Computed values

Compound & Case & Functional & Remark & Result \\
\hline
β-Ga2O3 (C2/m) with Nb on 2.5% of the Ga sites (9.5×10²⁰ cm⁻³) & periodic array of neutral dopants, site beside 6 O, at the undoped r2SCAN lattice, site symmetry m, no spin-orbit coupling & LAK on r2SCAN geometries & not checked against measurements; dopant states pin the Fermi level, so the carrier count is an estimate & Fermi level relative to the conduction band minimum in the rigid-band model of the undoped host with the same number of electrons 0.681 eV; density of states at EF with the host bands unperturbed and EF shifted to give the same electron concentration 1.2e+21 per eV per cm³ \\
InGaZnO4 (R3m) with F on 2.78% of the O sites (1.4×10²¹ cm⁻³) & crystal with Ga and Zn in separate layers, periodic array of neutral dopants, site beside 1 Ga and 3 Zn, at the undoped r2SCAN lattice, site symmetry m, no spin-orbit coupling & LAK on r2SCAN geometries & not checked against measurements; another form is close in energy, and other methods may prefer it & Fermi energy measured from the bottom of the conduction band in the dopant-free host with as many added electrons and a uniform neutralizing background 1.312 eV \\
R3m InGaZnO₄ with Si substituted for 6.25% of the In atoms (7.7×10²⁰ cm⁻³) & non-SOC calculation, crystal with distinct Ga and Zn layers, ordered array of charge-neutral dopants, undoped lattice constants from r2SCAN & r2SCAN meta-GGA & not checked against measurements & Fermi energy measured from the bottom of the conduction band in the dopant-free host with as many added electrons and a uniform neutralizing background 1.003 eV \\
Si (Fd-3m) with Te on 3.12% of the Si sites (1.5×10²¹ cm⁻³) & periodic array of neutral dopants, at the undoped r2SCAN lattice, no spin-orbit coupling & TASK on r2SCAN geometries & not checked against measurements & Fermi level relative to the conduction band minimum in the rigid-band model of the undoped host with the same number of electrons 0.536 eV; density of states at EF with the host bands unperturbed and EF shifted to give the same electron concentration 9.9e+21 per eV per cm³ \\
R3m InGaZnO₄ with Zr substituted for 6.25% of the In atoms (7.7×10²⁰ cm⁻³) & non-SOC calculation, crystal with distinct Ga and Zn layers, ordered array of charge-neutral dopants, undoped lattice constants from r2SCAN & TASK on r2SCAN geometries & not checked against measurements & Fermi level relative to the conduction band minimum in the rigid-band model of the undoped host with the same number of electrons 0.918 eV; density of states at EF with the host bands unperturbed and EF shifted to give the same electron concentration 1.5e+21 per eV per cm³ \\
P-substituted 4H-SiC (P63mc, 6.25% of Si atoms replaced, dopant density 3.0×10²¹ cm⁻³) & periodic neutral impurity centers of 3m symmetry, pseudo-cubic site with a first shell of 4 C, pristine r2SCAN lattice vectors, non-SOC calculation & r2SCAN meta-GGA & not checked against measurements; another form is close in energy, and other methods may prefer it & Fermi level relative to the conduction band minimum in the rigid-band model of the undoped host with the same number of electrons 0.545 eV; density of states at EF with the host bands unperturbed and EF shifted to give the same electron concentration 1.1e+22 per eV per cm³ \\
Si₃Ge (P-4m2) doped with 7.5×10²⁰ cm⁻³ phosphorus (2.08% of the Si sites) & ordered alloy, periodic array of neutral dopants, site beside 4 Si, at the undoped r2SCAN lattice, site symmetry -42m, no spin-orbit coupling & LAK on r2SCAN geometries & not checked against measurements; another form is close in energy, and other methods may prefer it; the sampled k-points may miss some valleys & Fermi energy measured from the bottom of the conduction band in the dopant-free host with as many added electrons and a uniform neutralizing background 0.359 eV \\
heavily arsenic-doped 3C-SiC (F-43m) with 0.926% carbon-site substitution (4.5×10²⁰ cm⁻³) & periodically doped with neutral impurities, r2SCAN cell parameters from before doping, excluding SOC & r2SCAN meta-GGA & not checked against measurements & EF − EC 0.281 eV \\
Sb-doped Si (Fd-3m, 9.2×10²⁰ cm⁻³, 1.85 at.% substitutional Sb) & periodically doped with neutral impurities, r2SCAN cell parameters from before doping, excluding SOC & HSE06 on r2SCAN geometries & not checked against measurements & EF − EC 0.269 eV \\
SnO2 (P42/mnm) with Nb on 3.12% of the Sn sites (8.6×10²⁰ cm⁻³) & periodic array of neutral dopants, at the undoped r2SCAN lattice, no spin-orbit coupling & TASK on r2SCAN geometries & not checked against measurements; dopant states pin the Fermi level, so the carrier count is an estimate & EF − EC 0.466 eV \\
InGaZnO₄ (R3m) containing 3.1×10²¹ cm⁻³ of W_Ga defects (25% of Ga sites) & Ga and Zn on separate crystal planes, periodically arranged neutral dopants, cell fixed to the undoped r2SCAN one, site point group m, spin-orbit interaction omitted & HSE06 on r2SCAN geometries & not checked against measurements; another form is close in energy, and other methods may prefer it; dopant states pin the Fermi level, so the carrier count is an estimate & EF − EC 0.847 eV \\
Si₃Ge:Sb (P-4m2, 12.5% of Ge sites, [Sb] = 1.5×10²¹ cm⁻³) & ordered alloy supercell, periodic charge-neutral doping, pristine r2SCAN lattice constants, SOC not included & TASK on r2SCAN geometries & not checked against measurements & Fermi level relative to the conduction band minimum in the rigid-band model of the undoped host with the same number of electrons 0.611 eV; density of states at EF with the host bands unperturbed and EF shifted to give the same electron concentration 6.1e+21 per eV per cm³ \\